Simulation summary

According to r2SCAN, Cu2TeS3 (space group Cc) has a max. polar LO freq. of 339 cm^-1.
According to r²SCAN and HSE06, Na1 O6 Ru1 Sr3 (space group R-3c, No. 167) has a max. polar LO freq. of 655 cm^-1.
According to r²SCAN and r²SCAN+rVV10, F1 Ga1 Se1 (space group Pnnm, No. 58) has a max. polar LO freq. of 640 cm^-1.
At the r2SCAN level, Ag1 S7 Si1 Sm3 (space group P6_3, No. 173) shows a max. polar LO freq. of 569 cm^-1.
According to r2SCAN, Ba3 La1 O6 Rh1 (space group R-3c, No. 167) has a max. polar LO freq. of 531 cm^-1.
According to PBEsol+U, Ag3 Au1 F12 (space group P-1, No. 2) has a max. polar LO freq. of 639 cm^-1.
At the r2SCAN level, Ba1 F1 S2 Sc1 (space group P4/mmm, No. 123) shows a max. polar LO freq. of 471 cm^-1.
According to r²SCAN and r²SCAN+rVV10, Ba3 O1 Se2 (space group C2/c, No. 15) has a max. polar LO freq. of 422 cm^-1.
At the r²SCAN and r²SCAN+rVV10 level, Ca6 Te5 (space group C2/m, No. 12) shows a max. polar LO freq. of 211 cm^-1.
According to r2SCAN, Cu1 La1 Mg1 P2 (space group P3m1, No. 156) has a max. polar LO freq. of 403 cm^-1.
At the r²SCAN and r²SCAN+rVV10 level, Ba1 Ga1 S4 Sb1 (space group P2_1/m, No. 11) shows a max. polar LO freq. of 419 cm^-1.
According to r²SCAN and r²SCAN+rVV10, CH3Cl3Te (space group P2_1/c, No. 14) has a max. polar LO freq. of 3182 cm^-1.